DFT results

According to RPBE//r2SCAN+rVV10, the reaction Ni* + 2 HCOOH(g) → Ni(HCOO)2(g) + H2(g) at the added Ni atom (originally bonded to 3 Ni) on Ni(111) with a single adatom (1.30 nm² surface cell) (remark: not checked against measurements; another spin state is close in energy) has an overall reaction energy per atom removed of 0.74 eV.